trigonal SnInAg (P3m1), (11-20) surface, film thickness 5.2 Å by DFT (LDA) (remark: doubtful) -> DOS near E_F (about ±0.2 eV) 0.409 states/eV per atom
cubic molybdenum (Im-3m), (110) surface, film thickness 6.6 Å by DFT (r2SCAN) -> DOS near E_F (about ±0.2 eV) 0.924 states/eV per atom
rhombohedral NbSTe (R3m), nanosheet, 1L nanosheet by PBE+D3(BJ) -> DOS near E_F (about ±0.2 eV) 1.130 states/eV per atom
3R-NbSe2 (R3m), sheet, 2 layers by DFT (LDA) -> DOS near E_F (about ±0.2 eV) 0.892 states/eV per atom